Simulation summary

Be4ReGa (F-43m, no. 216), +3% uniaxial deformation along [111] by DFT (PBEsol) -> length of lattice vector a 6.185 Å, crystallographic density Dx 8.204 g cm⁻³, mean nearest-neighbour distance 2.254 Å, shortest bond length from Re to its first coordination sphere 2.521 Å, longest Re–X distance (X = first-shell neighbor) 2.686 Å, mean ε_trans -1.153 %
CdB2ZrO6 (R-3, no. 148), +1% equibiaxial strain in (0001) by rVV10 -> harmonic average of the effective mass of holes over crystal directions 1.253 m₀
zinc germanium nitride (R3m, no. 160), shear strain of +1.5% between the [11-20] and [1-100] directions by revPBE+D3(BJ) -> strain energy 0.586 meV per atom, shearing stress (τ) 1.149 GPa
TiSn2S5Se (P3m1, no. 156) by r2SCAN+D3(BJ) -> harmonic average of the effective mass of holes over crystal directions 0.565 m₀
CrMnPGe (Cm, no. 8), [100] axis strained by -3%, remaining dimensions unchanged by MACE-MPA-0 (machine-learned potential) (remark: doubtful: it relaxed to a cell whose proportions differ from the given one's by over 8%) -> strain energy 4.130 meV per atom, σ (uniaxial, tension positive) -3.583 GPa
Zr2Rh2BiSb (R3m, no. 160), +1.5% uniaxial deformation along [0001] by MACE-MPA-0 (machine-learned potential) -> atomic volume 21.7 Å³/atom
copper(II) bromide (C2/m, no. 12), +0.8% equibiaxial strain in (001) by DFT (LDA) -> density of states within about 0.2 eV of the Fermi energy 0.679 states/eV per atom, mean Fermi velocity ⟨vF⟩ 3.448 10⁵ m/s
Tl2KVF6 (Fm-3m) by RPBE -> magnetization M 0.20 Bohr magnetons per atom
AgCuHgI4 (P222, no. 16), +2.4% equibiaxial strain in (100) by GFN1-xTB (tight binding) (remark: without LO-TO splitting) -> top zone-centre optical mode 176 cm-1
NaFeAs2O7 (C2) by PBE+U -> E_f -1.80 eV atom⁻¹
NiNbO4 (P2/c, no. 13) by CHGNet 0.3.0 (machine-learned potential) (remark: without LO-TO splitting) -> top zone-centre optical mode 557 cm-1
BiSbSe2Te (R3m, no. 160), +1.5% equibiaxial strain in (0001) by r2SCAN+D3(BJ) -> atomic volume 30.1 Å³/atom
ScAlCO (R-3m, no. 166) by DFT (LDA) -> E_f -1.91 eV atom⁻¹
In5P2As3 (Imm2, no. 44) by PET-MAD-S 1.6 (machine-learned potential) -> atomic volume 27.3 Å³/atom
La3AlO6 (Cm, no. 8) by MACE-MPA-0 (machine-learned potential) -> bulk modulus 97 GPa
InGa2AlAs4 (Pm, no. 6), +0.8% uniaxial deformation along [010] by DFT (PBEsol) -> atomic volume 24.1 Å³/atom